Computed values

With optB86b-vdW, we obtain for SrMg2H6 (space group P4/mmm) (at 8 GPa) a volume of 11.0 Å³/atom.